simple cubic BaBiO3, at a pressure of 4 GPa
functional: DFT-PBEsol
R(589 nm): 4.071 %
refractive index at a wavelength of 589 nm: 1.496
imaginary refractive index (589 nm): 0.090
refractive index at a wavelength of 193 nm: 2.389
imaginary refractive index (193 nm): 1.181

intermetallic FeRuPtAu5 (Pmm2, no. 25)
functional: SevenNet-0 (machine-learned potential)
remark: doubtful: it relaxed to a cell whose proportions differ from the given one's by over 8%
V/N: 16.7 Å^3/atom

CrO6RbTe (P312, no. 149), at a pressure of 5 GPa
functional: mTASK
remark: doubtful
mh* (harmonic average over directions): 2.803 m₀

AgInS2 (Ama2)
functional: DFT-PBEsol
configurational energy (Pmn21 ordering taken as zero): -26.39 meV/atom

Ga4Ni8ScTi2Zr (I4/mmm, no. 139)
functional: PET-OMat-S (machine-learned potential)
Hill shear modulus: 45.23 GPa
Young's modulus (Voigt–Reuss–Hill average): 123.5 GPa
c11: 187.9 GPa
c12: 135.0 GPa
c13: 135.9 GPa
c33: 180.0 GPa

HHoS (P-6m2, no. 187)
functional: PET-OMat-S (machine-learned potential)
formation energy per atom: -1.55 eV/atom

Co2Pd2Pt3 (Imm2)
functional: DFT-PBEsol
V/N: 13.8 Å^3/atom

CsLiGeF6 (P312)
functional: DFT-HSE06
formation energy per atom: -2.88 eV/atom

Cl10H6Pb4Si4 (P-1, no. 2), -3.6% [100] uniaxial strain
functional: rVV10
electron effective mass: 0.83 m₀

ordered GaSe0.75S0.25 (P3m1, no. 156)
functional: PET-OMat-S+D3(BJ) (machine-learned potential)
V/N: 23.7 Å^3/atom

BeGeLiNaSe4 (I-4, no. 82), +1% uniaxial deformation along [001], cell otherwise fixed
functional: revTPSS
theoretical minimum direct band gap: 2.488 eV

CGe6Si5 (P3m1, no. 156)
functional: DFT-PBEsol
formation energy per atom: 0.23 eV/atom